Mo(OH) on Mo(111) / rev-vdW-DF2 (remark: this method missed its lab check) / formation energy with Mo(s), H₂O(g) and H₂(g) as reference states: -1.39 eV
single Cl-for-O substitution in a low-density model of amorphous InGaZnO₄ at 4.75 g/cm³, Fermi level at the conduction band edge, reference states ½Cl₂ and ½O₂, oxygen site with original nearest neighbors Zn (2.06 Å) and In (2.07, 2.09 Å) / DD-PBE0 (remark: a learned potential made the glass; not checked against measurements; one site in one model; the ion has left its site, so it's more like an interstitial near a neutral vacancy) / E_f (q = -1): 0.20 eV
an O vacancy near the interface of HfO2/SiO2 on Si(001), 0.5 Å into the amorphous SiO2 from interface 2, the first interface of SiO2 with HfO2, at a site bonded to 2 Hf + 1 Si, Fermi level at the VBM of Si, against O2 molecules / r2SCAN (remark: one site in one model; a nearby site is lower; a lower state of another sort isn't counted; not checked against measurements) / E_f (q = +1): 5.75 eV
CH adsorbed on Rh(111) with an I precoverage of 6.0 nm⁻², in-plane cell area 1.01 nm² / rev-vdW-DF2 (remark: this method missed its lab check on clean surfaces) / formation energy relative to CH₄(g) and H₂(g): 1.11 eV / adsorption energy difference from the bare surface (positive if weaker): 0.51 eV
Pt(CH₃C(O)CHC(CH₂)O) moiety bound to the (111) face of elemental platinum / RPBE//rev-vdW-DF2 (remark: the same calculation in rev-vdW-DF2 missed its lab check) / ΔE_form (ref. Pt(s), CH₄(g), H₂O(g), H₂(g)): 7.92 eV
NH₂ adsorbate on the Hf/N-terminated HfN(100) facet / optB88-vdW//rev-vdW-DF2 (remark: the same calculation in rev-vdW-DF2 missed its lab check; the program warned about an electronic state) / formation energy relative to NH₃(g) and H₂(g): -1.25 eV
N-for-O substitution in amorphous In-Zn oxide with 2 In to every 1 Zn, O site originally coordinated by three In at 2.09, 2.09 and 2.12 Å, Fermi level at the CBM, relative to ½N₂ and ½O₂ / r2SCAN (remark: a learned potential made the glass; not checked against measurements, and a related check on crystals missed; one site in one model) / E_f (q = +1): 4.48 eV
Cl_O in amorphous In-Ga-Zn-O (In:Ga:Zn = 4:2:3), on O site, pre-defect bond distances 2.08 Å to Zn and 2.11/2.18/2.21 Å to In, E_C − E_F = 0, w.r.t. ½Cl₂ and ½O₂ / HSE06 (remark: a learned potential made the glass; not checked against measurements; one site in one model) / E_f (q = +1): 2.30 eV / E_f (q = -1): 4.07 eV
single H atom bound to the Si-terminated tetragonal MoSi₂(112) slab already carrying 19.4 Mo adatoms per nm², in-plane cell area 1.24 nm² / rev-vdW-DF2 (remark: this method missed its lab check on clean surfaces; an adsorbed state may be short-lived) / formation energy E_f with respect to gaseous H₂: -0.73 eV / adsorption energy difference from the bare surface (positive if weaker): -0.21 eV
CH₃CHCHC on CsCl-type RuSi(110) terminated by both Ru and Si / r2SCAN+rVV10//rev-vdW-DF2 (remark: the same calculation in rev-vdW-DF2 missed its lab check) / formation energy relative to CH₄(g) and H₂(g): 4.11 eV
amorphous indium gallium zinc oxide (In:Ga:Zn = 2:1:2 in atomic ratio) with interstitial oxygen, at a site where it rests at charge 0 as a peroxide ion, with O bonded to Zn at 2.10 Å, In at 2.20 Å, In at 2.21 Å, and O bonded to In at 2.28 Å, In at 2.41 Å, In at 2.51 Å, Fermi level at the conduction band minimum, against ½O2 / HISS (remark: a learned potential made the glass; not checked against measurements, and a related check on crystals missed; a single hole may be bound too weakly; one site in one model) / E_f (q = -1): 0.50 eV
NH2NH adsorbed on Ru(0001) precovered with 0.6 cymene per nm², 1.59 nm² cell, cymene: p-cymene / RPBE//rev-vdW-DF2 (remark: the same calculation in rev-vdW-DF2 missed its lab check on clean surfaces) / formation energy relative to NH₃(g) and H₂(g): 1.26 eV
amorphous indium gallium zinc oxide (In:Ga:Zn = 1:3:2 in atomic ratio) with interstitial chlorine, site where it relaxes to chloride at q = -1, with a Cl–Ga bond of 2.40 Å and a Cl–Zn bond of 2.68 Å, Fermi level at the CBM, referenced to ½Cl₂ / HSE06 (relaxed in HSE06) (remark: a learned potential made the glass; not checked against measurements; one site in one model) / E_f (q = -1): -1.00 eV
c-CH₂CH₂CHCHCH on NiSi(111) with mixed Ni/Si termination / r2SCAN+rVV10//rev-vdW-DF2 (remark: the same calculation in rev-vdW-DF2 missed its lab check) / formation energy relative to CH₄(g) and H₂(g): 3.44 eV
N-for-O substitution in amorphous Ga-Zn oxide with 1 Ga to every 5 Zn, mean over sites, Fermi level at the conduction band minimum, against ½N₂ and ½O₂ / HSE06 (relaxed in HSE06) (remark: a learned potential made the glass; not checked against measurements, and a related check on crystals missed) / E_f (q = +1): 5.82 eV / E_f (q = 0): 4.57 eV / E_f (q = -1): 3.62 eV
AlHI adsorbed on Al/Ni-terminated NiAl(110) / rev-vdW-DF2 (remark: this method missed its lab check) / formation energy relative to Al(s) and HI(g): -2.06 eV
CH₂N(CH₂)NH₂ on Ir(111) / rev-vdW-DF2 (remark: this method missed its lab check) / formation energy E_f with respect to gaseous CH₄, NH₃ and H₂: 1.91 eV
RuH₂(PF₃)₂ adspecies on the Al termination of RuAl(100) / r2SCAN+rVV10//rev-vdW-DF2 (remark: the same calculation in rev-vdW-DF2 missed its lab check; some starts fell apart, so it may be short-lived) / ΔE_form (ref. Ru(s), HF(g), PH₃(g), H₂(g)): -7.46 eV
F-for-O substitution in amorphous In-Ga oxide with 2 In to every 1 Ga, relative to half a molecule each of F₂ and O₂, electron chemical potential at the CBM, O site with original nearest neighbours Ga at 1.85, 1.87 Å and In at 2.30 Å / r2SCAN (remark: a learned potential made the glass; not checked against measurements; one site in one model; may include the glass's own relaxation) / E_f (q = +1): -1.29 eV
Ta((CH3)3CN)(HN(CH3)2)(N(CH3)2)2(NH2) adsorbed on N-terminated ε-TaN(10-11) / r2SCAN+rVV10//rev-vdW-DF2 (remark: the same calculation in rev-vdW-DF2 missed its lab check) / ΔE_form (ref. Ta(s), CH₄(g), NH₃(g), H₂(g)): 3.44 eV
interstitial O in amorphous In-Zn oxide (In:Zn = 1:3), at a site where it rests at charge 0 as a peroxide ion, with O bonded to Zn at 1.98 Å, In at 2.18 Å, and O bonded to Zn at 1.94 Å, Zn at 2.08 Å, In at 2.27 Å, Fermi level at the conduction band minimum, against ½O2 / DD-PBE0 (remark: a learned potential made the glass; not checked against measurements, and a related check on crystals missed; one site in one model; includes a lasting rearrangement of the glass) / E_f (q = 0): 0.88 eV
COH adsorbate on the Al/Co-terminated CoAl(110) facet / rev-vdW-DF2 (remark: this method missed its lab check) / formation energy E_f with respect to gaseous CH₄, H₂O and H₂: 0.99 eV
an O vacancy near the interface of amorphous HfO2 on amorphous InGa3Zn2O8, 1.4 Å into the amorphous InGa3Zn2O8 from interface 1, at a site bonded to 2 Ga + 1 Hf, Fermi level at the VBM of amorphous InGa3Zn2O8, against O2 molecules / HISS (remark: one site in one model; includes a wider rearrangement of the stack; not converged with the cell's size; not checked against measurements) / E_f (q = 0): 2.55 eV
SiI2N(CH3)2 adsorbed on Si-terminated C54-TiSi2(111) / optB88-vdW//rev-vdW-DF2 (remark: the same calculation in rev-vdW-DF2 missed its lab check) / formation energy with respect to gaseous CH₄, NH₃, SiH₄, HI and H₂: -1.63 eV